DFT results

DFT-HSE06 gives SnSi2Ge2 (Cm) (at 1.5 GPa) (remark: without LO-TO splitting) a top optical phonon of 418 cm-1.
DFT-HSE06 gives Sc2La4O9 (P-3m1) a density of 5.991 g/cm³, a mean distance to the nearest neighbour of 2.273 Å, a lattice constant a of 3.777 Å, a lattice constant c of 17.71 Å and a mean distance from the Sc site to its 4 nearest neighbours of 2.164 Å.
r²SCAN+D3(BJ) predicts that BaSrIn4O8 (Pm) has a mean electron mass of 0.32 m_e.
HISS predicts that Cd3STeSe (Cm) has a hole mass (harmonic mean over directions) of 0.308 m_e and an energy of mixing from Cd3STe2 and Cd3SSe2 in the P3m1 structure of 4.885 meV/atom.
optB86b-vdW gives MoRh2Cu (I4/mmm) a volume of 13.6 Å³/atom.
N12 gives CuPt2Y (P4/mmm) a density of states within about 0.2 eV of the Fermi level of 0.169 states/eV per atom and a mean Fermi velocity of 6.894 10⁵ m/s.
optB86b-vdW predicts that Rh2O3(II)-type In2O3 ((001)-plane biaxial strain: +4.5%) has a theoretical band gap of 0.51 eV. Measurements on unstrained In2O3 (bixbyite, Ia-3) find a band gap of 2.9 eV (direct).
MACE-MPA-0 (machine-learned potential) predicts that CoPt4Zn (P4/mmm) has a volume of 14.6 Å³/atom.